Simulation summary

[PET-OMat-S (machine-learned potential)] Bi-IV in Cmce, -1% biaxial strain in the (001) plane: strain energy per atom = 1.175 meV per atom, mean in-plane stress σ∥ (positive = tensile) = -0.589 GPa